{"compound": "BiScSeTe2", "space_group": "R-3m", "method": "r2SCAN+rVV10", "lowest optical phonon at the zone centre (negative if imaginary) [cm⁻¹]": 15.00}
{"compound": "Pb5CdS6", "space_group": "C2/m", "method": "r²SCAN", "lowest optical phonon at the zone centre (negative if imaginary) [cm⁻¹]": 37.44}
{"compound": "rhombohedral Hg2Zn3S2Te3", "space_group": "No. 160", "method": "r²SCAN", "lowest optical phonon at the zone centre (negative if imaginary) [cm⁻¹]": 18.70}
{"compound": "hexagonal V2GaC", "space_group": "No. 194", "system": "-1.5% biaxial strain in the (0001) plane", "method": "GGA-PBEsol", "lowest optical phonon at the zone centre (negative if imaginary) [cm⁻¹]": 98.83}
{"compound": "hexagonal SnCdSeTe", "space_group": "No. 186", "system": "on the lattice of SnZnSeTe", "method": "r2SCAN+rVV10", "lowest optical phonon at the zone centre (negative if imaginary) [cm⁻¹]": 19.93}
{"compound": "monoclinic InAlSe3", "space_group": "No. 12", "system": "at 6 GPa", "method": "SevenNet-l3i5+D3(BJ) (machine-learned potential)", "remark": "doubtful: it relaxed to a cell whose proportions differ from the given one's by over 8%", "lowest optical phonon at the zone centre (negative if imaginary) [cm⁻¹]": 26.33}
{"compound": "Ga4N3P", "space_group": "P3m1", "method": "r²SCAN", "lowest optical phonon at the zone centre (negative if imaginary) [cm⁻¹]": 76.56}
{"compound": "monoclinic InAuI2", "space_group": "No. 12", "method": "PBEsol+D3(BJ)", "lowest optical phonon at the zone centre (negative if imaginary) [cm⁻¹]": 28.21}